First-principles data

When BiNbLi₂O₆ (R3, #146) is calculated with GGA-PBE, the polycrystalline transverse sound velocity is 1.876 km/s and the Θ_D (elastic) is 272.2 K.

When Mg4CuAu3Sn4 (P-43m) is calculated with PET-MAD-S 1.6 (machine-learned potential), the polycrystalline transverse sound velocity is 2.113 km/s and the Θ_D (elastic) is 251.7 K.

When Y₃Au₃Se₄S₂ (R3, #146) is calculated with r²SCAN, the polycrystalline transverse sound velocity is 1.480 km/s and the Θ_D (elastic) is 167.1 K.

We ran PET-MAD-S 1.6 (machine-learned potential) on Ti2TaNbSi8 (Pm) and found that its polycrystalline transverse sound velocity is 4.104 km/s and its Θ_D (elastic) is 556.0 K.

When Li6AsPO8 (Pm) is calculated with GGA-PBEsol, the polycrystalline transverse sound velocity is 3.720 km/s and the Θ_D (elastic) is 570.6 K.

When Al₄ZnMgO₈ (F-43m, #216) is calculated with MACE-MPA-0 (machine-learned potential), the polycrystalline transverse sound velocity is 4.991 km/s and the Θ_D (elastic) is 775.5 K.

When LiNaCl₂ (P4/mmm, #123) is calculated with GGA-PBEsol, the polycrystalline transverse sound velocity is 2.909 km/s and the Θ_D (elastic) is 357.3 K.

When ZnHg₃Se₂TeS (Pm, #6) is calculated with PET-MAD-S 1.6 (machine-learned potential), the polycrystalline transverse sound velocity is 1.457 km/s and the Θ_D (elastic) is 160.1 K.

When Zn₃Hg₂S₄Se (Imm2, #44) is calculated with GGA-PBEsol, the polycrystalline transverse sound velocity is 1.999 km/s and the Θ_D (elastic) is 237.9 K.

When BiSr₆Na₂SbO₁₂ (R-3, #148) is calculated with SevenNet-0+D3(BJ) (machine-learned potential), the polycrystalline transverse sound velocity is 2.983 km/s and the Θ_D (elastic) is 400.5 K.

We ran PET-MAD-S 1.6 (machine-learned potential) on InAl₅Y₂ (I4/mmm, #139) and found that its polycrystalline transverse sound velocity is 3.469 km/s and its Θ_D (elastic) is 419.3 K.

We ran PET-OMAD-S (machine-learned potential) on Ti6BGaSi (P-6) and found that its polycrystalline transverse sound velocity is 4.139 km/s and its Θ_D (elastic) is 559.1 K.

We ran LDA on PbBi₂La (P4/mmm, #123) and found that its polycrystalline transverse sound velocity is 1.209 km/s and its Θ_D (elastic) is 131.6 K.

When NaLi3H8O4Cl4 (C2/m) is calculated with SevenNet-0 (machine-learned potential), the polycrystalline transverse sound velocity is 2.486 km/s and the Θ_D (elastic) is 358.5 K.

When Al₁₂Ni₂Rh₆RuIr₃ (Fmm2, #42) is calculated with SevenNet-l3i5 (machine-learned potential), the polycrystalline transverse sound velocity is 2.414 km/s and the Θ_D (elastic) is 341.5 K.

We ran SevenNet-l3i5 (machine-learned potential) on Nb₂TaSi₉C₁₂ (P31m, #157) and found that its polycrystalline transverse sound velocity is 4.394 km/s and its Θ_D (elastic) is 650.0 K.

We ran rigid-ion Morse (force field) on SnTiCo₂O₆ (R3, #146) and found that its polycrystalline transverse sound velocity is 3.402 km/s and its Θ_D (elastic) is 508.5 K.

We ran PET-MAD-S 1.6 (machine-learned potential) on CsRbHfF6 (P3m1) and found that its polycrystalline transverse sound velocity is 1.616 km/s and its Θ_D (elastic) is 203.8 K.

When TiHfNi₂O₆ (R3, #146) is calculated with GGA-PBE, the polycrystalline transverse sound velocity is 3.213 km/s and the Θ_D (elastic) is 483.4 K.

We ran SevenNet-l3i5 (machine-learned potential) on CoFeMoCr₃B₄ (Pm, #6) and found that its polycrystalline transverse sound velocity is 4.178 km/s and its Θ_D (elastic) is 661.6 K.

We ran PET-OMAD-S (machine-learned potential) on SrZn4Cu (Cmmm) and found that its polycrystalline transverse sound velocity is 2.312 km/s and its Θ_D (elastic) is 296.8 K.

When Ni₅CuCoPt (I2₁2₁2₁, #24) is calculated with PET-OMat-S (machine-learned potential), the polycrystalline transverse sound velocity is 2.738 km/s and the Θ_D (elastic) is 403.4 K.

We ran SevenNet-l3i5 (machine-learned potential) on ScInAlGaO6 (Cm) and found that its polycrystalline transverse sound velocity is 3.619 km/s and its Θ_D (elastic) is 523.4 K.

We ran MACE-MPA-0 (machine-learned potential) on La8O4Se7S (P1) and found that its polycrystalline transverse sound velocity is 2.187 km/s and its Θ_D (elastic) is 251.0 K.